Calculations on interstitial Ge in Ta4N5 in I4/m with PBEsol on r²SCAN geometries (remark: not checked against measurements) yield a dissolution energy of Ge, referenced to bulk Ge of 4.30 eV.

With r2SCAN, we obtain for Co on Ni's site in Ni2Si in Pnma (the lowest of the inequivalent sites, rich limits set by the pure elements or spontaneous vacancies, ignoring other compounds) (remark: not checked against measurements) a defect formation energy of dissolved Co, Ni-rich chemical potentials, bulk Co reference of 0.25 eV and a defect formation energy of dissolved Co, Si-rich chemical potentials, bulk Co reference of -0.54 eV.

With RPBE on r²SCAN geometries, we obtain for Mn on the C site in hexagonal Ta2AlC in P63/mmc (remark: not checked against measurements) a defect formation energy of dissolved Mn, carbon chemical potential from diamond, Mn from its bulk of 5.61 eV.

With r²SCAN+rVV10, we obtain for one triplet O2 molecule in amorphous GeS2 (at one cell's lowest site, centred 3.74 Å from the nearest atom of the undisturbed glass, closest contact O to S 3.37 Å) (remark: not checked against measurements; a learned potential made the glass; the search can miss sites where the gas takes an electron or reacts) a gas insertion energy E_ins (w.r.t. the free gas, negative for binding) of -0.26 eV and a zero-point energy correction to the solution energy of 0.01 eV.